| Crystal | Symmetry | Method | Calculated E<sub>g</sub> [eV] |
|---|---|---|---|
| Mg4SnSe2STe2 | Pm | DFT-HSE06 | 0.98 |